1. Cr(CO)6 adsorbed on H-terminated Si(100)-(2×1) with one H per dimer atom, coverage 0.85 per nm², intact: r2SCAN+rVV10 shortest nonbonded distance from adsorbate C to surface H 2.81 Å